Calculated properties

Formula & Theory & Density [g/cm³] & Energy above competing phases [meV/atom] & Cohesive energy [eV/atom] & observed \\
\hline
α-SeO2 & r2SCAN+rVV10 & 4.24 & -197 & 3.55 & density = 4.161 g/cm³ (selenolite, tetragonal, 299 K, X-ray diffraction) \\